First-principles data

1. α-Ga2O3 [R-3c], As on O's site, charge +5, As relaxed off the site, like an interstitial beside a vacancy: r2SCAN distance from As to O (the nearest O among the neighbors of As and of its starting site) 1.74 Å, distance from As to O (the 2nd nearest O among the neighbors of As and of its starting site) 1.77 Å, distance from As to O (the 3rd nearest O among the neighbors of As and of its starting site) 2.07 Å, distance from As to Ga (the nearest Ga among the neighbors of As and of its starting site) 2.83 Å, distance from As to Ga (the 2nd nearest Ga among the neighbors of As and of its starting site) 2.88 Å, distance from As to Ga (the 3rd nearest Ga among the neighbors of As and of its starting site) 2.96 Å